PBEsol+SOC predicts that In₃PSb₂ (No. 156) has an electronic DOS in a window of about ±0.2 eV centered on the Fermi energy of 0.050 states/eV per atom. HISS gives IrNi intermetallic (No. 123) an electronic DOS in a window of about ±0.2 eV centered on the Fermi energy of 0.659 states/eV per atom and a ⟨v_F⟩ of 5.871 10⁵ m/s. HSE06 hybrid DFT predicts that HfTi₃Mo₂Pt₂ intermetallic (No. 107) (biaxial ε_∥ = +2.4%, (110) plane) has an electronic DOS in a window of about ±0.2 eV centered on the Fermi energy of 0.460 states/eV per atom, a strain energy of 13.31 meV/atom and a direction-averaged in-plane stress σ_ip (positive for tension) of 6.485 GPa. HSE06 hybrid DFT predicts that Zr₂ZnGa intermetallic (No. 123) has an electronic DOS in a window of about ±0.2 eV centered on the Fermi energy of 0.697 states/eV per atom and a ⟨v_F⟩ of 3.675 10⁵ m/s. r2SCAN+SOC predicts that ordered Ta₀.₅Nb₁.₅Ni (No. 38) (biaxial ε_∥ = -0.8%, (100) plane) has an electronic DOS in a window of about ±0.2 eV centered on the Fermi energy of 0.804 states/eV per atom, a strain energy of 1.025 meV/atom and a direction-averaged in-plane stress σ_ip (positive for tension) of -1.260 GPa. SCAN predicts that La2InGa (P4/mmm) has an electronic DOS in a window of about ±0.2 eV centered on the Fermi energy of 0.538 states/eV per atom and a ⟨v_F⟩ of 3.885 10⁵ m/s. HSE06 hybrid DFT predicts that the vanadium rhenium antimonide VReSb₄ (No. 8) has an electronic DOS in a window of about ±0.2 eV centered on the Fermi energy of 0.179 states/eV per atom. SCAN predicts that the molybdenum nitride MoN (No. 189) has an electronic DOS in a window of about ±0.2 eV centered on the Fermi energy of 0.812 states/eV per atom. HSEsol predicts that LaPtSn intermetallic (No. 187) (biaxial ε_∥ = -3.6%, (11-20) plane) has an electronic DOS in a window of about ±0.2 eV centered on the Fermi energy of 0.289 states/eV per atom, a ⟨v_F⟩ of 6.440 10⁵ m/s and a direction-averaged in-plane stress σ_ip (positive for tension) of -5.082 GPa. rev-vdW-DF2 predicts that V2W (I4/mmm) (on the lattice of Nb2W) has an electronic DOS in a window of about ±0.2 eV centered on the Fermi energy of 1.547 states/eV per atom and a ⟨v_F⟩ of 2.999 10⁵ m/s. r2SCAN meta-GGA gives Hf₅Pt₃ intermetallic (No. 115) (under uniaxial strain of +3% in the [001] direction, other dimensions fixed) an electronic DOS in a window of about ±0.2 eV centered on the Fermi energy of 0.683 states/eV per atom, a strain energy of 16.33 meV/atom and a tension-positive uniaxial stress of 8.795 GPa. DFT (PBEsol) gives ordered In₀.₇₅Ga₀.₂₅Bi (No. 121) an electronic DOS in a window of about ±0.2 eV centered on the Fermi energy of 0.100 states/eV per atom. DFT (PBEsol) predicts that Ga₂NP (No. 160) (+1% uniaxial deformation along [1-100]) has an electronic DOS in a window of about ±0.2 eV centered on the Fermi energy of 0.079 states/eV per atom, a direction-averaged Drude plasma frequency of 1.570 eV, a product of resistivity and electron mean free path, averaged over directions of 89.43 10⁻¹⁶ Ω m², a strain energy of 0.614 meV/atom and a tension-positive uniaxial stress of 1.326 GPa. rev-vdW-DF2 predicts that the copper selenide CuSe₂ (No. 194) has an electronic DOS in a window of about ±0.2 eV centered on the Fermi energy of 0.538 states/eV per atom. DFT-LDA predicts that WTi3CN (Amm2) has an electronic DOS in a window of about ±0.2 eV centered on the Fermi energy of 0.529 states/eV per atom. HSE06 hybrid DFT gives Y2ZnSi (Amm2) (on the lattice of Y2ZnAl) an electronic DOS in a window of about ±0.2 eV centered on the Fermi energy of 0.847 states/eV per atom and a ⟨v_F⟩ of 3.086 10⁵ m/s. vdW-DF-cx gives TiSn2Se6 (C2/m) an electronic DOS in a window of about ±0.2 eV centered on the Fermi energy of 0.332 states/eV per atom. rSCAN gives Ti2SiSn (I-4m2) an electronic DOS in a window of about ±0.2 eV centered on the Fermi energy of 0.775 states/eV per atom and a ⟨v_F⟩ of 3.159 10⁵ m/s. HSE06 hybrid DFT gives the vanadium copper carbide V₂CuC (No. 160) (in the V₂RhC lattice) an electronic DOS in a window of about ±0.2 eV centered on the Fermi energy of 0.647 states/eV per atom and a ⟨v_F⟩ of 3.368 10⁵ m/s. BEEF-vdW gives TiHfSSe₃ (No. 156) an electronic DOS in a window of about ±0.2 eV centered on the Fermi energy of 0.155 states/eV per atom. DFT (PBEsol) predicts that ScCu₃ intermetallic (No. 225) (in the ScZn₃ lattice) has an electronic DOS in a window of about ±0.2 eV centered on the Fermi energy of 0.669 states/eV per atom and a ⟨v_F⟩ of 5.135 10⁵ m/s. r2SCAN meta-GGA predicts that Hf₂RuPd intermetallic (No. 123) has an electronic DOS in a window of about ±0.2 eV centered on the Fermi energy of 0.664 states/eV per atom, a ⟨v_F⟩ of 4.942 10⁵ m/s, a direction-averaged Drude plasma frequency of 5.543 eV, an intraband plasma frequency ω_p (E ∥ ab) of 5.016 eV, a c-axis Drude plasma frequency of 6.469 eV and a product of resistivity and electron mean free path, averaged over directions of 9.313 10⁻¹⁶ Ω m². HSE12 gives HfSi₄C₃Ge₂ (No. 8) an electronic DOS in a window of about ±0.2 eV centered on the Fermi energy of 0.135 states/eV per atom. MS-PBEl predicts that Hf₂GeN (No. 194) has an electronic DOS in a window of about ±0.2 eV centered on the Fermi energy of 0.340 states/eV per atom. DFT (PBEsol) predicts that Sc2NiAs (Amm2) (-2% biaxial strain in the (001) plane) has an electronic DOS in a window of about ±0.2 eV centered on the Fermi energy of 0.674 states/eV per atom, a ⟨v_F⟩ of 2.642 10⁵ m/s, a strain energy of 9.690 meV/atom and a direction-averaged in-plane stress σ_ip (positive for tension) of -4.649 GPa. WC predicts that BaIr2P2 (I4/mmm) has an electronic DOS in a window of about ±0.2 eV centered on the Fermi energy of 0.526 states/eV per atom. DFT (PBEsol) predicts that Ni6SnSb (P-6m2) has an electronic DOS in a window of about ±0.2 eV centered on the Fermi energy of 0.653 states/eV per atom, a Voigt–Reuss–Hill shear modulus of 73.78 GPa, a VRH-averaged elastic modulus E of 196.2 GPa, an elastic modulus C11 of 302.5 GPa, an elastic modulus C12 of 135.3 GPa and an elastic modulus C13 of 133.1 GPa. r2SCAN-L gives La3AlC (Pm-3m) an electronic DOS in a window of about ±0.2 eV centered on the Fermi energy of 0.689 states/eV per atom. HISS gives MnPt₈ intermetallic (No. 139) (shear strain of +2.25% between the [100] and [001] directions) an electronic DOS in a window of about ±0.2 eV centered on the Fermi energy of 0.409 states/eV per atom, a DOS spin polarization near E_F of -16.29 % and a maximum site-projected spin moment of 4.383 μ_B. v2-sregTM predicts that Sr2Fe2OS2Cl2 (I4/mmm) (+1% uniaxial strain along [001]) has an electronic DOS in a window of about ±0.2 eV centered on the Fermi energy of 0.462 states/eV per atom, a DOS spin polarization near E_F of -46.84 % and a maximum site-projected spin moment of 3.506 μ_B. WC gives Sc₃Ru₂Cu intermetallic (No. 65) an electronic DOS in a window of about ±0.2 eV centered on the Fermi energy of 0.448 states/eV per atom. DFT (PBEsol) predicts that MnP-type WP (No. 62) has an electronic DOS in a window of about ±0.2 eV centered on the Fermi energy of 0.396 states/eV per atom.